Compound, Symmetry, System, Functional, Remark, Formation enthalpy [eV/atom], experimental value
CaRhBi2, No. 129, -, HSE06, doubtful: it includes the strain energy of another functional's geometry, -0.58, -
NaLi2Sc6Nb3N12, No. 42, -, PBEsol, -, -1.51, -
UAu2Al2, Cmme, -, rVV10, not the ground state; doubtful: it includes the strain energy of another functional's geometry, -0.35, -
MnAg8, No. 139, -, PET-OMat-S (machine-learned potential), -, 0.06, -
Ta5W6Mo, No. 71, -, r2SCAN, -, -0.10, -
Na3LiO4, No. 8, -, r2SCAN, -, -1.26, -
Ta2NbRu3GeSi2, No. 38, -, r2SCAN, -, -0.58, -
CaCuAs, No. 187, -, HSE06, doubtful: it includes the strain energy of another functional's geometry, -0.89, -
PbBiO2F, P21/m, -, PBEsol, -, -1.55, -
HgTl2SnI4, C2/m, -, PET-OMat-S (machine-learned potential), -, -0.63, -
Sb6SeTe8, No. 12, "two-dimensional crystal, 1 layer thick", r2SCAN+rVV10, doubtful: it includes the strain energy of another functional's geometry, -0.09, -
Al5Sb3Se3, No. 25, -, MS0, doubtful: it includes the strain energy of another functional's geometry, -0.54, -
HfTiTa2Pt2S12, No. 1, -, BEEF-vdW, doubtful: it includes the strain energy of another functional's geometry, -0.91, -
AgLi2AsTe4, I-42m, -, PBEsol, -, -0.25, -
Zr3TiFe2As3, No. 38, -, PBEsol, -, -0.88, -
TaMoS2Se2, No. 10, "two-dimensional crystal, 1 layer thick", r2SCAN+SOC, doubtful: it includes the strain energy of another functional's geometry, -0.94, -
BaPdAlSi2, No. 119, -, HSE06, doubtful: it includes the strain energy of another functional's geometry, -0.58, -
Bi2O3, No. 60, -, MACE-MPA-0 (machine-learned potential), doubtful: it relaxed to a cell whose proportions differ from the given one's by over 8%, -1.39, "Bi2O3 (P21/c): formation enthalpy -577 kJ/mol, or -1.196 eV/atom (298 K)"
SrAgP, No. 194, -, r2SCAN+D4+SOC, doubtful: it includes the strain energy of another functional's geometry, -0.88, -
GaAl4BP6, Cm, -, HSE06, -, -0.52, -
PtNb2S4Se2, No. 12, "two-dimensional crystal, 1 layer thick", rVV10, -, -0.77, -
Hf2Zr2C3, P-1, -, r2SCAN+SOC, doubtful: it includes the strain energy of another functional's geometry, -1.00, -
PdTl2F6, No. 164, -, SevenNet-l3i5 (machine-learned potential), -, -1.66, -
Sc4CoRh5Sn4, No. 6, -, PET-OMat-S (machine-learned potential), -, -0.80, -
VHf3NbC5, Imm2, -, PET-MAD-S 1.6 (machine-learned potential), -, -0.89, -
LaPbO2Cl, No. 11, -, r2SCAN, -, -2.59, -
Rb3NbS2Te2, No. 42, -, PBEsol, -, -0.99, -
In3Ga2AsSb4, No. 44, -, BEEF-vdW, doubtful: it includes the strain energy of another functional's geometry, -0.12, -
CrRh2Te4, No. 12, -, PBEsol, -, -0.30, -
Sr5Ca3Ni4, No. 1, -, r2SCAN, -, -0.02, -
Zr5Te6, No. 164, -, vdW-DF-cx, doubtful: it includes the strain energy of another functional's geometry, -0.95, -
SnZnTe2, P63mc, -, PET-OMAD-S+D3(BJ) (machine-learned potential), -, -0.14, -